First-principles data

We ran RPBE on α-molybdenum monoboride (remark: not checked against measurements) and found that its squared Drude plasma frequency (ħω_p)² along a is 31.9 eV² and its square of the intraband plasma energy along the c axis is 21.2 eV².

We ran r2SCAN + SOC on B4 Co2 Mo1 [Immm] (remark: not checked against measurements) and found that its squared Drude plasma frequency (ħω_p)² along a is 14.7 eV², its bb component of the squared intraband plasma frequency, (ħω_p,bb)² is 20.9 eV² and its square of the intraband plasma energy along the c axis is 10.9 eV².